Calculated properties

1. YSc2InN4 (I4/mmm): LAK theoretical smallest direct gap 1.274 eV